SevenNet-l3i5 (machine-learned potential) run on Y6ScAlN8 (C2/m) (remark: without LO-TO splitting) finished: ω_max(Γ) = 586 cm^-1